Calculated properties

Within r2SCAN, aluminum-doped 4H-SiC with a doping concentration of 10^19.4 cm⁻³, grown at 2200 °C, an anion share of 0.9 and a hydrogen pressure of 10^−1 bar (remark: hydrogen from H2 or its compound with the anion, whichever gives it the lower chemical potential; in holes, at the solubility limit) is found to have a log10 of the doping limit in cm⁻³ of 20.64.